Simulation summary

At the r2SCAN meta-GGA level, Mo on Cu's site in amorphous Cu50Zr50 (mean over sites) (remark: not checked against measurements; a learned potential made the glass; some hops differ from the host atom's; only 1 site gave a value; sites were chosen for an easy hop of the host's atom) shows a defect-pair binding energy with a neighbouring V_Cu (positive: attractive, negative: repulsive) of 0.22 eV.
At the r2SCAN meta-GGA level, rhodium in place of an copper atom in amorphous Cu50Zr50 (unweighted average over sites) (remark: not checked against measurements; a learned potential made the glass; sites were chosen for an easy hop of the host's atom) shows a defect-pair binding energy with a neighbouring V_Cu (positive: attractive, negative: repulsive) of 0.15 eV.
According to RPBE on r²SCAN geometries, ruthenium in place of an copper atom in amorphous Cu50Ta50 (unweighted average over sites) (remark: not checked against measurements; a learned potential made the glass; only 2 sites gave a value; sites were chosen for an easy hop of the host's atom) has a defect-pair binding energy with a neighbouring V_Cu (positive: attractive, negative: repulsive) of 0.02 eV and a migration energy for exchange with a neighbouring Cu vacancy of 0.68 eV.